DFT results

Q: What does r2SCAN+rVV10//rev-vdW-DF2 give for the reaction Al(CH3)I* → AlI* + CH3* on Al-terminated D0₂₃-ZrAl3(110) (remark: this method puts whole depositions too far uphill)?
A: The ΔE_r (each adsorbed species calculated separately) is 0.34 eV.

Q: What does rev-vdW-DF2 give for Br transfer from adsorbed SiBrN(CH3)2 to the Mo/Si-terminated tetragonal MoSi2(110) surface to give SiN(CH3)2* and Br* (remark: this method missed its lab check; the saddle has no imaginary mode on a rigid slab)?
A: The activation energy from the adsorbed reactant is 0.33 eV.

Task: estimate the r2SCAN+rVV10 result for a free-standing (010) slab of monoclinic (P21/c) ZrO2 with 6 cation layers (at +3% biaxial strain, bare) (remark: this method missed its lab check).
Answer: cation layer 1–2 spacing change vs. bulk (layer 1 at surface, avg. of both sides) -7.6 %, cation layer 2–3 spacing change vs. bulk (layer 1 at surface, avg. of both sides) 2.7 % and cation layer 3–4 spacing change vs. bulk (layer 1 at surface, avg. of both sides) -0.4 %

Q: What does HSE06 give for Au_{i} in cristobalite-like GeSe2 [I-42d, no. 122] (remark: a lower state may be missing; this method missed its lab check on levels)?
A: The free-to-bound emission linewidth at 300 K (hole capture in charge state 0) is 0.49 eV.

Q: What does PBEsol give for monolayer α-In2Se3-type In2Se2Te whose planes run Se, In, Te, In, Se from the bottom (uniform polarization reversal at fixed lattice) (remark: not checked against measurements; rough, as the gap is nearly or fully closed; the gap closes away from the polar form, so it's sensitive to the k-mesh)?
A: The E_b for polarization switching is 9.75 meV per 5-atom cell.

Q: What does RPBE//rev-vdW-DF2 give for the reaction C2H6* → C2H5* + H* on Al/Cu-terminated η2-CuAl(001) (axes b < c < a) (remark: not checked against measurements)?
A: The ΔE_r (each adsorbed species calculated separately) is 0.15 eV.

Q: What does HSE06 on r2SCAN geometries give for a Zn atom (bonded to 5 O; 3.88 Å from the defect) at an O vacancy holding one H (charge -1; as H on metal; the missing O was bonded to 3 Ga; nearest metals Ga at 1.6 Å, Ga at 2.1 Å, Ga at 2.2 Å, Zn at 3.2 Å and Ga at 3.6 Å) in amorphous Ga-Zn oxide (Ga:Zn = 5:1) (remark: such values missed their lab check; a learned potential made the glass; metals trap two of the electrons)?
A: The ⁶⁷Zn NQCC (C_Q) is -19.0 MHz.

Task: estimate the HSE06 result for Co on Ge's site in diamond-cubic Ge [Fd-3m] (at the measured lattice, charge 0, spin 1/2, about C3v symmetry, nucleus: Ge with 4 Ge at 2.45 Å, 6.18 Å from the atom with the most spin, mean of 3 alike) (remark: may be spin-contaminated).
Answer: spin-up minus spin-down electron count in the atom's Voronoi cell -0.008 electrons, s-projected spin magnetization within the atom's PAW sphere 0.002 electrons and p-orbital spin population in the atom's PAW sphere -0.008 electrons